First-principles data

amorphous W60N15O25, melt-quenched | PBEsol (remark: its elements have begun to separate, so it may depend on the cell's size; a learned potential made the glass) | g(E_F) 0.43 states/(eV atom)
amorphous Al2O3 surface with OH at an areal density of 7.2 nm⁻², N atom (bonded to 2 C and Si; accepting an H bond from O) of intact adsorbed SiMe2(NMe2)2, θ = 0.90 nm⁻² | PBEsol ΔSCF on r2SCAN+rVV10 geometries (remark: not checked against measurements; one small patch, and a learned potential made the glass; the surface is metastable, as it has a lower form) | N 1s core-level shift with respect to N bound to 2 C and Si in gaseous bis(dimethylamino)dimethylsilane 0.88 eV
bare (0001)-oriented cobalt surface, ordered monolayer of the carboxylic acid C7H6O2 (R-COOH → RCOO* + ½ H2, R = phenyl), 3.17 molecules/nm², 1 per cell | rev-vdW-DF2 (remark: this kind of calculation missed its lab check; such changes were mostly too negative) | work function shift relative to the uncoated surface -1.50 eV
Zn2Ca [#74], r2SCAN-relaxed structure, a < b < c | HSE06 | mean Fermi velocity v_F 7.89 ×10⁵ m/s
amorphous SiO2 surface with OH at an areal density of 4.1 nm⁻², N atom (in NH2; bonded to 2 H, and to O of the surface; accepting an H bond from O) of reacted NH (turned into NH2 (with H from the slab, on O)), θ = 0.69 nm⁻² | r2SCAN ΔSCF on r2SCAN+rVV10 geometries (remark: not checked against measurements; one small patch, and a learned potential made the glass; the surface is metastable, as it has a lower form; other products may be lower) | nitrogen 1s core-electron binding energy shift (ΔCEBE) from N bonded to 3 H in gaseous NH3 1.53 eV | N 1s binding-energy shift excluding final-state relaxation, relative to N coordinated to 3 H in gaseous NH3 3.05 eV | final-state contribution to the N 1s core-level shift relative to N bonded to 3 H in gas-phase NH3 -1.52 eV
an O vacancy near the interface of SiO2 on 4H-SiC(11-20), 0.6 Å into the amorphous SiO2 from interface 2, at a site bonded to 1 C + 1 Si, Fermi level at the VBM of 4H-SiC, against O2 molecules | r²SCAN (remark: one site in one model; not checked against measurements) | E_f (q = +1) 2.38 eV | E_f (q = 0) 3.11 eV
the aqueous oxidation of the Si-Si bond of Si(SiH3)(OH)2-SiH3 (a cluster model of silicon) by H2O2 with HCl, 3 further explicit waters, etchant at 1 mol/L, its parts already together, multistep oxidation | ωB97M-V/SMD//B3LYP-D4 (remark: this method missed its lab check) | Gibbs free energy of association of the separated reactants into the reactant complex at 25 °C 11.8 kJ mol⁻¹ | Gibbs energy of the addition intermediate at 25 °C measured from the isolated reactants 54.4 kJ mol⁻¹ | Gibbs energy at 25 °C of the second activated complex (formation of Si–O, scission of Si–Si and O–O, transfer of hydrogen) taking the separated reactants as zero 89.1 kJ mol⁻¹ | relative free energy of the product complex (PC) at 25 °C, with the sum of the isolated reactants set to zero -541.8 kJ mol⁻¹
(101) facet of anatase TiO2, fluorinated with 10.3 F per nm², reaction TiCl* + 3 F* → Ti vacancy + TiF3Cl(g) at a top Ti atom (originally bonded to 4 O and 2 F), lateral cell area of 1.16 nm² | HSE06-D3(BJ)//r2SCAN+rVV10 (remark: not checked against measurements) | energy to desorb the etch product 3.72 eV
a-Si3N4 with 4.3 NH2/nm² and 4.3 NH/nm², reaction [CH3O3S]* + Mo(CO)6 → [CH3O3S]Mo(CO)5* + CO at a full inhibitor layer of methanesulfonic acid (bound by MeSO3H + NH2* → CH3SO3* + NH3; 3.4 per nm²), lateral cell area: 1.16 nm² | HSE06-D3(BJ)//r2SCAN+rVV10 (remark: not checked against measurements; its edge-sharing tetrahedra may be unusually reactive; one patch of a glass that a learned potential made; the slab has a lower form) | E_TS relative to the separated reactants 0.64 eV | reaction barrier from the adsorbed state 1.35 eV | energy of the adsorbed products relative to the separated reactants 0.41 eV | ΔE_rxn (separated reactants → separated products) 0.41 eV
the gas-phase ligand exchange Si(CH3)4 + Zn(C2H5)2 → Si(CH2CH3)(CH3)3 + Zn(C2H5)(CH3) | transition-state theory with Eckart tunneling on r2SCAN-D4//ωB97X-D3(BJ) (remark: not checked against measurements) | common logarithm of the high-pressure limiting rate coefficient in cm³ molecule⁻¹ s⁻¹ at 100 °C -43.5 | common logarithm of the high-pressure limiting rate coefficient in cm³ molecule⁻¹ s⁻¹ at 200 °C -37.6 | common logarithm of the high-pressure limiting rate coefficient in cm³ molecule⁻¹ s⁻¹ at 300 °C -33.8 | common logarithm of the high-pressure limiting rate coefficient in cm³ molecule⁻¹ s⁻¹ at 400 °C -31.0
free-standing Hf0.5Zr0.5O2 slab (parent phase: tetragonal P42/nmc, orientation: (100), cation layers: 8), Miller indices referred to a 3.6 × 3.6 × 5.2 Å cell, alternating Hf and Zr planes, under -3% biaxial strain, clean surfaces | r2SCAN+rVV10 (remark: not checked against measurements) | σ_xx of the identically strained bulk (x ∥ 5.03 Å in-plane lattice vector, tensile > 0) -5.43 GPa | in-plane stress perpendicular to the 5.03 Å cell edge in the bulk crystal at the same strain (tensile positive) -5.95 GPa | absolute off-diagonal in-plane stress σ_xy of the equally strained bulk crystal (x ∥ 5.03 Å lattice vector) 0.03 GPa
CH2 adsorbed on Al/Ni-terminated NiAl(110) | rev-vdW-DF2 (remark: this method missed its lab check) | ΔE_f [CH4(g)/H2(g) reference] 1.48 eV
SiO2/Al0.25Ga0.75N (polar faces), mean line of the regular Al atoms inside the Al0.25Ga0.75N in a stack | HSE06 ΔSCF (remark: one small model of the interface) | Al 2p BE referenced to the Al0.25Ga0.75N VBM (calibrated to a single experimental peak) 71.51 eV
MgO, fluorine interstitial defect (F_i), charge -1, defect conc. 1E20 cm-3, w/o free-carrier scattering | r2SCAN + T-matrix and Boltzmann transport (remark: this method missed its lab check on dopants that give free carriers; the defect's scattering is probably a little low; may not be converged in the phonon mesh) | κ_lat at room temperature with defect-induced IFC changes alone (defect mass set to zero) 34.6 W/(m·K)
4H-SiC, germanium-on-carbon substitution (GeC), 4H, C(h) site, q = +1, S = 1/2 | HSE06 (remark: rough, as its electronic state depends on the k-points; the force constants are rough) | bond-stretching force constant k between Ge and its nearest Si neighbor 17.4 eV/Å² | radial Ge–Si force constant k_r (2nd closest neighbouring Si atom) 13.8 eV/Å² | k_stretch(Ge–Si) for the 3rd–4th nearest Si 12.7 eV/Å²
Si2N2O [#36], fluorine-on-oxygen substitution paired with a nitrogen-site vacancy (FO–VN), energetically preferred configuration in each charge state | HSE06 (remark: not checked against measurements) | (1-/2-) double acceptor level above the valence band 4.88 eV | pressure coefficient of the (-1/-2) charge transition level with respect to the valence band edge 26 meV/GPa | pressure dependence of the (-1/-2) level depth below E_C, d(E_C − E_T)/dP 32 meV/GPa
bare GaAs(110), C atom (bonded to 2 H, C and S) of intact adsorbed EtSH, coverage 0.74 per nm² | PBEsol ΔSCF on r2SCAN+rVV10 geometries (remark: its lab check passed, but had no case like this; less sure, as electrons probably drifted into a level that the hole pulls down) | C 1s binding energy (referenced to the vacuum level of the adsorbate-free surface, calibrated to one measured line) 290.70 eV
reaction Pt(cod)* → Pt* + cod* on Si-terminated PtSi(011) (axes b < a < c), cod: 1,5-cyclooctadiene | rev-vdW-DF2 (remark: this method puts whole depositions too far uphill) | surface reaction energy ΔE, each adsorbate in its own cell 0.53 eV
H3O⁺-promoted hydrolysis of the Si–Cl bond of SiCl(OH)2-Cl in aqueous acid, 3 additional explicit water molecules, 1 M etchant, associative mechanism | r2SCAN-D4/SMD//B3LYP-D4 (remark: this method missed its lab check; probably too high, as the hydronium must stay beside the bond) | Gibbs free energy of association of the separated reactants into the reactant complex at 25 °C 27.4 kJ mol⁻¹ | ΔG_TS1 relative to the sum of the isolated reactants (Si–O bond making, T = 25 °C) 68.1 kJ mol⁻¹ | Gibbs energy of the addition intermediate at 25 °C measured from the isolated reactants 54.5 kJ mol⁻¹ | free energy of the second transition state (Si–Cl bond breaking and hydrogen transfer) with respect to the isolated reactants at 25 °C 53.3 kJ mol⁻¹ | relative free energy of the product complex (PC) at 25 °C, with the sum of the isolated reactants set to zero 18.7 kJ mol⁻¹
atomic Cl adsorbed on Si-terminated MnP-type RhSi(011) (axes b < a < c) | detailed balance with unit sticking on r2SCAN+rVV10//rev-vdW-DF2 (remark: the same calculation in rev-vdW-DF2 missed its lab check on binding energies) | base-10 logarithm of the desorption rate constant in s⁻¹ at 200 °C -25.2 | base-10 logarithm of the desorption rate constant in s⁻¹ at 300 °C -18.3 | base-10 logarithm of the desorption rate constant in s⁻¹ at 400 °C -13.5
hydrogen-passivated Si0.5Ge0.5(100)-(2×1) surface with a single H on every dimer atom, reaction Si-H* + Ru(tmm)(CO)3 → Si-Ru(CO)3(tmm·H)* (Ru(tmm)(CO)3 = tricarbonyl(trimethylenemethane)ruthenium), lateral cell area: 1.22 nm² | optB88-vdW//r2SCAN+rVV10 (remark: r2SCAN+rVV10 missed its lab check on barriers; from a constrained structure, not a true saddle; one random arrangement of the alloy) | reaction barrier from the adsorbed state 1.65 eV | E_TS relative to the separated reactants 1.10 eV
gaseous MnO(OH)2, name: dihydroxooxomanganese | B2GP-PLYP-D3(BJ)//ωB97X-D3(BJ) (remark: not checked against measurements; spin-contaminated) | first vertical ionization energy 10.33 eV | adiabatic electron affinity EA_ad 2.59 eV | anion vertical detachment energy 3.15 eV
Ru (0001), bare, reaction Ru(dmpd)2 → C14H21Ru* + H* (by C-H scission; Ru(dmpd)2 = bis(2,4-dimethylpentadienyl)ruthenium) at a full inhibitor layer of butanethiol (bound by BuSH → C4H9S* + ½ H2; 5.7 per nm²), less one molecule per cell,, surface cell area 1.57 nm², p = 10 Pa | transition-state theory on r2SCAN+rVV10 (remark: not checked against measurements; an unconfirmed saddle; with estimated vibrations) | Arrhenius activation energy at 250 °C, relative to the adsorbed state 2.88 eV | log10 A (s⁻¹), reaction from the adsorbed state, 250 °C 12.3 | log10 of the surface reaction rate constant relative to the adsorbed state, k in s⁻¹, T = 250 °C -15.4 | log10 of the reactive sticking coefficient at 250 °C -28.9
gas-phase reaction AlH2(iPr-amd) → AlH2(CH3) + CH3CH(CH3)NCNCH(CH3)CH3, iPr-amd: N,N'-diisopropylacetamidinate | transition-state theory on r2SCAN-D4//PBE0-D3(BJ) with Lindemann falloff (remark: the same calculation in ωB97M-V missed its lab check on main-group rates; the saddle lies below the separated products; a bond opens before this saddle, over an unknown barrier) | log10 of the upper-bound first-order rate constant (s⁻¹) at 300 °C under 100 Pa of N2 -7.5